Crystal	Space group	System	Method	Result	lab value
2H-SnS2	P-3m1	-	DFT (LDA)	computed direct band gap 1.702 eV	smallest direct gap 2.88 eV (CdI2 type, single crystal, forbidden direct transitions, optical absorption)
Ti3N4	C2/m	-	optB86b-vdW	computed direct band gap 0.444 eV	-
PbZnSe2	#8	-	r²SCAN+SOC	computed direct band gap 1.428 eV	-
K2TiTeO6	Fm-3m	on the lattice of K2HfTeO6	DFT-HSE06	computed direct band gap 2.356 eV	-
thortveitite-type indium pyrosilicate	-	-	GW (G₀W₀@r²SCAN)	computed direct band gap 5.333 eV	-
ordered Mg0.4Zn0.6S0.4Te0.6	#160	-	r²SCANh+SOC	computed direct band gap 1.391 eV	-
InB3N4	#215	at 3 gigapascals	DFT-r2SCAN	computed direct band gap 3.884 eV	-
NiPtO3	#148	-	DFT-HSE06	computed direct band gap 3.701 eV; largest atomic spin magnetic moment 1.721 Bohr magnetons	-